Crystal & System & Functional & Remark & Quadrupole coupling C_Q of ⁷¹Ga [MHz] & Field-gradient asymmetry η \\
\hline
a-InGaZnO4 model prepared by cooling at 270 K/ps & Ga atom (bonded to 4 O at 1.82 to 1.94 Å), quenched structure 2, no defects & DFT-r2SCAN & such values missed their lab check; a learned potential made the glass & 20.3 & 0.78 \\